CeNa3Br6 (C2, No. 5) | r2SCAN+U shifted to the HSE06 gap | refractive index extrapolated to infinite wavelength: 1.62 | optical dielectric constant: 2.63 | real part of the complex refractive index at 589 nm: 1.64 | optical anisotropy Δn in the long-wavelength limit: 0.016 | 589 nm birefringence: 0.017 | Abbe no.: 50
ordered Sr0.5Ca0.5Ag (Pmma, No. 51) | DFT-r2SCAN | Ag 4d electron count per atom (filled states): 9.9 | occupied Ag 4d band center relative to the Fermi level: -5.08 eV